We ran PET-OMat-S (machine-learned potential) on W3NbMo2Ru3Ni3 (P-1) and found that its G_H is 104.2 GPa, its Young's modulus E in the Hill approximation is 275.0 GPa, its frequency of the highest optical mode at Γ in the computed cell is 252.0 cm^-1, its E_mix (ref. WMoRuNi and WNbRuNi, both Pmmm) is -0.777 meV atom⁻¹, its polycrystalline Poisson's ratio ν (Hill average) is 0.319 and its polycrystalline P-wave velocity is 5.543 km s⁻¹.
When GeInSbSe (P3m1) is calculated with rVV10, the G_H is 16.74 GPa, the Young's modulus E in the Hill approximation is 42.73 GPa, the stiffness matrix element C11 is 71.07 GPa, the stiffness matrix element C12 is 21.62 GPa, the stiffness matrix element C13 is 21.44 GPa and the stiffness matrix element C33 is 33.84 GPa.
When Ti2VAu (P42/mmc) is calculated with PET-MAD-S 1.6 (machine-learned potential), the G_H is 73.44 GPa, the Young's modulus E in the Hill approximation is 188.7 GPa, the stiffness matrix element C11 is 254.0 GPa, the stiffness matrix element C12 is 86.02 GPa, the stiffness matrix element C13 is 87.28 GPa and the stiffness matrix element C33 is 286.0 GPa.
We ran PET-OMAD-S (machine-learned potential) on Al6P5As (P-4m2) and found that its G_H is 41.43 GPa, its Young's modulus E in the Hill approximation is 106.0 GPa, its stiffness matrix element C11 is 143.9 GPa, its stiffness matrix element C12 is 35.18 GPa, its stiffness matrix element C13 is 61.39 GPa and its stiffness matrix element C33 is 117.1 GPa.
We ran MACE-MPA-0 (machine-learned potential) on SnSi4O9 (C2) and found that its G_H is 55.06 GPa, its Young's modulus E in the Hill approximation is 141.6 GPa, its polycrystalline Poisson's ratio ν (Hill average) is 0.286, its polycrystalline P-wave velocity is 6.887 km s⁻¹, its transverse elastic wave velocity in the polycrystal is 3.769 km s⁻¹ and its Θ_D (elastic) is 554.7 K.
We ran PET-MAD-S 1.6 (machine-learned potential) on InAl2PAs2 (I-4m2) and found that its G_H is 36.93 GPa, its Young's modulus E in the Hill approximation is 93.54 GPa, its stiffness matrix element C11 is 123.2 GPa, its stiffness matrix element C12 is 27.50 GPa, its stiffness matrix element C13 is 50.05 GPa and its stiffness matrix element C33 is 99.56 GPa.
When MnCr2Se4 (P-1) is calculated with GGA-PBEsol, the G_H is 35.93 GPa, the Young's modulus E in the Hill approximation is 89.01 GPa, the maximum local spin moment is 3.885 μ_B, the polycrystalline Poisson's ratio ν (Hill average) is 0.239, the polycrystalline P-wave velocity is 4.144 km s⁻¹ and the transverse elastic wave velocity in the polycrystal is 2.428 km s⁻¹.
When ZrVSn (I4/mmm) is calculated with PET-MAD-S 1.6 (machine-learned potential), the G_H is 45.92 GPa, the Young's modulus E in the Hill approximation is 121.9 GPa, the stiffness matrix element C11 is 130.8 GPa, the stiffness matrix element C12 is 110.0 GPa, the stiffness matrix element C13 is 94.39 GPa and the stiffness matrix element C33 is 212.3 GPa.